GeHfO8Pb2 in #44 was studied in DFT-r2SCAN, where its minimum optical phonon frequency ω_min at the Γ point (imaginary modes negative) equals 49.51 cm-1, its κl,avg (300 K) equals 9.130 W/m·K and its κl,avg (300 K, no isotope scattering) equals 9.165 W/m·K.

Within DFT-r2SCAN, InN4Sc2Y in #160 is found to have a minimum optical phonon frequency ω_min at the Γ point (imaginary modes negative) of 101.4 cm-1, a κl,avg (300 K) of 9.224 W/m·K, a lattice thermal conductivity perpendicular to the c axis at room temperature of 10.94 W/m·K and a κl,avg (300 K, no isotope scattering) of 9.229 W/m·K.

Al5As2N2Sb in #160 was studied in PET-OMAD-S (machine-learned potential), where its minimum optical phonon frequency ω_min at the Γ point (imaginary modes negative) equals 35.52 cm-1.

Within DFT-PBEsol, IrNb in #123 (-0.5% strain applied along the [100] axis) is found to have a minimum optical phonon frequency ω_min at the Γ point (imaginary modes negative) of 152.5 cm-1.